Within r²SCAN, an In atom (bonded to 5 O; 2.78 Å from the defect) at interstitial H (charge +1; as a hydroxyl; nearest metals Zn at 2.6 Å, Zn at 2.6 Å, In at 2.8 Å, In at 2.9 Å and Ga at 3.2 Å) in a-InGaZnO₄ (low density, 5.24 g/cc) (remark: not checked against measurements; a learned potential made the glass; without the cell's charged background, about 0.2 eV higher per unit of positive charge; with the core hole its sign may differ) is found to have an initial-state In 1s binding-energy shift (relative to its element's mean in the defect-free film) of -0.28 eV and an initial-state In 1s binding-energy shift (relative to the same atom without the defect) of 0.29 eV.